r2SCAN+rVV10 predicts that Ag2SnSbTe4 (space group P2/m) has a calculated band gap in the presence of spin-orbit coupling of 0.00 eV.
HSE06 gives tetragonal Ni2IrSb (space group P4/mmm) a calculated band gap in the presence of spin-orbit coupling of 0.00 eV.
r2SCAN predicts that Y12Zn6Sn (space group Im-3) has a calculated band gap in the presence of spin-orbit coupling of 0.00 eV.
r2SCAN gives trigonal Ti3Pd4Sn2 (space group P-3m1) a calculated band gap in the presence of spin-orbit coupling of 0.00 eV.
r2SCAN+rVV10 predicts that orthorhombic CePaTe4 (space group Imm2) has a calculated band gap in the presence of spin-orbit coupling of 0.00 eV.
r2SCAN gives trigonal Hf6O (space group P-31m) a calculated band gap in the presence of spin-orbit coupling of 0.00 eV.
r2SCAN predicts that monoclinic CaNi2Sn2 (space group C2/m) has a calculated band gap in the presence of spin-orbit coupling of 0.00 eV.
HSE06 gives monoclinic Y2ScSb3 (space group C2/m) a calculated band gap in the presence of spin-orbit coupling of 0.00 eV.
r2SCAN gives monoclinic Ni2Rh4Pt3 (space group C2/m) a calculated band gap in the presence of spin-orbit coupling of 0.00 eV.
r2SCAN gives NbCrIr6 (space group P-6m2) a calculated band gap in the presence of spin-orbit coupling of 0.00 eV.
r2SCAN+rVV10 gives monoclinic Pt2RhTe6 (space group C2/m) a calculated band gap in the presence of spin-orbit coupling of 0.00 eV.
HSE06 predicts that hexagonal InNb3S6 (space group P6_3/mcm) has a calculated band gap in the presence of spin-orbit coupling of 0.00 eV.
r2SCAN gives tetragonal Y2Ni3IrGa4 (space group P-4m2) a calculated band gap in the presence of spin-orbit coupling of 0.00 eV.
r2SCAN+rVV10 gives monoclinic Y6SnGe2Te3 (space group C2/m) a calculated band gap in the presence of spin-orbit coupling of 0.00 eV.
r2SCAN predicts that tetragonal TiTa2W (space group P4/mmm) has a calculated band gap in the presence of spin-orbit coupling of 0.00 eV.
HSE06 gives rhombohedral ordered Cs0.5K0.375Na0.125Br (space group R-3m) a calculated band gap in the presence of spin-orbit coupling of 5.24 eV.
r2SCAN+rVV10 gives monoclinic Ni2CoTe3 (space group P2_1/m) a calculated band gap in the presence of spin-orbit coupling of 0.00 eV.
r2SCAN+rVV10 predicts that rhombohedral ZnSn2Bi (space group R3m) has a calculated band gap in the presence of spin-orbit coupling of 0.00 eV.
r2SCAN predicts that tetragonal YAu2Sb (space group I4/mmm) has a calculated band gap in the presence of spin-orbit coupling of 0.00 eV.
r2SCAN+rVV10 predicts that monoclinic Gd2YTe4 (space group P2/m) has a calculated band gap in the presence of spin-orbit coupling of 0.00 eV.
HSE06 predicts that rhombohedral Bi2Ge3Te6 (space group R3m) has a calculated band gap in the presence of spin-orbit coupling of 0.00 eV. Measurements on Bi2Ge3Te6 (R-3m) find a band gap of 0.24 eV (0 K).
r2SCAN gives tetragonal ordered LaPd2Sb1.5As0.5 (space group P-4m2) a calculated band gap in the presence of spin-orbit coupling of 0.00 eV.
HSE06 gives orthorhombic BaZn2Bi2 (space group Pnma) a calculated band gap in the presence of spin-orbit coupling of 0.00 eV.
HSE06 gives monoclinic Ba4AsI2Cl (space group P2/m) a calculated band gap in the presence of spin-orbit coupling of 0.00 eV.
r2SCAN gives orthorhombic CaAu2In2 (space group Pnma) a calculated band gap in the presence of spin-orbit coupling of 0.00 eV.
r2SCAN predicts that cubic YbAc2Mg (space group Fm-3m) has a calculated band gap in the presence of spin-orbit coupling of 0.00 eV.
r2SCAN gives Mg8Au2Ga (space group Immm) a calculated band gap in the presence of spin-orbit coupling of 0.00 eV.
r2SCAN gives tetragonal Mg3Ag2Bi (space group P4/mmm) a calculated band gap in the presence of spin-orbit coupling of 0.00 eV.
r2SCAN gives Y4BiN3 (space group P63/mmc) a calculated band gap in the presence of spin-orbit coupling of 0.00 eV.
r2SCAN gives tetragonal SrAu3Si (space group P4/nmm) a calculated band gap in the presence of spin-orbit coupling of 0.00 eV.
r2SCAN gives orthorhombic La3NiRh2InSn2 (space group Amm2) a calculated band gap in the presence of spin-orbit coupling of 0.00 eV.
r2SCAN predicts that Ba3GaSn2O9 (space group P-3m1) has a calculated band gap in the presence of spin-orbit coupling of 0.00 eV.